{"formula": "tetragonal CaAu₄Cd₂", "sg": "I4/mmm", "case": "relaxed using the r2SCAN functional", "xc": "HSE", "⟨v_F⟩ [×10⁵ m/s]": 10.9}
{"formula": "orthorhombic ScPtGa", "sg": "Pnma", "case": "r2SCAN-optimized geometry with lattice parameters b < a < c", "xc": "r²SCAN + SOC", "⟨v_F⟩ [×10⁵ m/s]": 5.58}
{"formula": "orthorhombic CaAuIn", "sg": "Pnma", "case": "r2SCAN-optimized geometry with lattice parameters b < a < c", "xc": "r²SCAN + SOC", "⟨v_F⟩ [×10⁵ m/s]": 5.74}
{"formula": "hexagonal Rh₆Sn₅B₂", "sg": "P6̄2m", "case": "relaxed using the r2SCAN functional", "xc": "GGA-PBEsol", "⟨v_F⟩ [×10⁵ m/s]": 5.38}
{"formula": "orthorhombic ZrNiSi", "sg": "Pnma", "case": "r2SCAN-optimized geometry with lattice parameters b < a < c", "xc": "HSE", "⟨v_F⟩ [×10⁵ m/s]": 3.88}
{"formula": "Heusler Ni₂HfSn", "case": "relaxed using the r2SCAN functional", "xc": "r²SCAN + SOC", "⟨v_F⟩ [×10⁵ m/s]": 4.75}
{"formula": "Pu2C3-type Y₂C₃", "case": "relaxed using the r2SCAN functional", "xc": "r²SCAN", "⟨v_F⟩ [×10⁵ m/s]": 2.12}
{"formula": "cubic Li₃Au", "sg": "Fm3̄m", "case": "relaxed using the r2SCAN functional", "xc": "HSE", "remark": "the lattice has imaginary phonons at 295 K in one or more functionals", "⟨v_F⟩ [×10⁵ m/s]": 10.2}
{"formula": "hexagonal LiPt", "sg": "P6̄m2", "case": "relaxed using the r2SCAN functional", "xc": "r²SCAN + SOC", "⟨v_F⟩ [×10⁵ m/s]": 9.03}
{"formula": "LaRhGe2", "sg": "Cmcm", "case": "r2SCAN structure, axes c < a < b", "xc": "r²SCAN", "⟨v_F⟩ [×10⁵ m/s]": 6.44}
{"formula": "cubic Li₂AgAl", "sg": "F4̄3m", "case": "relaxed using the r2SCAN functional", "xc": "r²SCAN + SOC", "⟨v_F⟩ [×10⁵ m/s]": 11.0}
{"formula": "β-IrSn₄", "case": "relaxed using the r2SCAN functional", "xc": "r²SCAN", "⟨v_F⟩ [×10⁵ m/s]": 7.22}
{"formula": "CaPdCd", "sg": "Pnma", "case": "r2SCAN structure, axes b < a < c", "xc": "GGA-PBEsol", "⟨v_F⟩ [×10⁵ m/s]": 6.86}
{"formula": "orthorhombic SrIn", "sg": "Fdd2", "case": "r2SCAN-optimized geometry with lattice parameters c < a < b", "xc": "HSE", "remark": "its Fermi surface is small, so slight doping could change this greatly", "⟨v_F⟩ [×10⁵ m/s]": 2.86}
{"formula": "hexagonal Zr₅AgSb₃", "sg": "P6₃/mcm", "case": "relaxed using the r2SCAN functional", "xc": "GGA-PBEsol", "⟨v_F⟩ [×10⁵ m/s]": 3.53}
{"formula": "tetragonal AuPb₃", "sg": "I4̄2m", "case": "relaxed using the r2SCAN functional", "xc": "r²SCAN", "⟨v_F⟩ [×10⁵ m/s]": 6.37}